Computed values

ordered Ga₀.₇₅Al₀.₂₅P (Pm)
functional: DFT-PBEsol
energy of formation: -0.44 eV/atom

Al₂AgCuS₂Se₂ (P1)
functional: DFT-PBEsol
remark: doubtful
mean electronic relative permittivity: 7.270
long-wavelength refractive index (mean over directions): 2.696

FeCaSrBaO₅ (Imm2)
functional: PBEsol+SOC
density of states within about 0.4 eV of the Fermi level: 0.347 states/eV per atom
largest orbital moment on one atom, in size: 0.087 μB

GaIn₃S₂Se₄ (P1)
functional: hybrid DFT (HSE06)
density: 4.673 g/cm³
mean distance to the nearest neighbour: 2.404 Å
lattice constant a: 6.981 Å
lattice constant b: 6.982 Å
lattice constant c: 7.063 Å
mean distance from Ga to its 4 nearest neighbours: 2.403 Å

P₂Te₅ (Fdd2)
functional: evGW0@r²SCAN
calculated smallest direct gap: 1.406 eV

ScCo2Zr (Fm-3m)
functional: DFT (r2SCAN)
remark: without LO-TO splitting
top optical phonon: 256 cm-1

La₃SeS₂ (P-3m1), using the Y₃SeS₂ cell parameters
functional: hybrid DFT (HSE06)
calculated band gap: 0.00 eV

CoFeMn₂As₈ (C2/m)
functional: DFT-PBEsol
density of states within about 0.4 eV of the Fermi level: 0.469 states/eV per atom
spin polarisation near the Fermi level: -45.97 %
shear modulus (Hill average): 102.9 GPa
Young's modulus (Hill average): 248.5 GPa
highest zone-centre vibration of the computed cell: 346.1 cm⁻¹
largest spin moment on one atom: 0.916 μB

MnSn2 (Pnnm)
functional: DFT-PBEsol
remark: not the ground state
calculated band gap: 0.00 eV

WMoTi₂Ge₄Si₄ (C222)
functional: DFT-PBEsol
density of states within about 0.4 eV of the Fermi level: 0.408 states/eV per atom
shear modulus (Hill average): 108.8 GPa
Young's modulus (Hill average): 268.0 GPa
highest zone-centre vibration of the computed cell: 395.5 cm⁻¹
energy of mixing from TiWGe2Si2 and TiMoGe2Si2 in the F222 structure: -0.268 meV/atom
Poisson's ratio (Hill average): 0.232

LiCNS (R3m)
functional: DFT-PBEsol
elastic constant C13: 10.64 GPa
elastic constant C33: 62.16 GPa
elastic constant C44: 3.48 GPa
Poisson's ratio (Hill average): 0.357
longitudinal speed of sound in a polycrystal: 4.114 km/s
transverse speed of sound in a polycrystal: 1.937 km/s

Ta5NbN6 (Imm2)
functional: PET-MAD-S 1.6 (machine-learned potential)
remark: without LO-TO splitting
top optical phonon: 735 cm-1

ScAsS (P4/nmm)
functional: hybrid DFT (HSE06)
remark: without LO-TO splitting
top optical phonon: 285 cm-1

HgGa2S2Se2 (C2)
functional: PET-OMat-S (machine-learned potential)
bulk modulus: 34 GPa

AuC₂N₃ (Cmcm), +1.2% equibiaxial strain in (001)
functional: DD-RSH-CAM
remark: doubtful: the step to a band edge, which was taken from another method's bands, may not hold here
calculated smallest direct gap: 4.850 eV

CoFe₂ (I4/mmm)
functional: MACE-MPA-0 (machine-learned potential)
lowest optical phonon at the zone centre (negative if imaginary): 204.3 cm⁻¹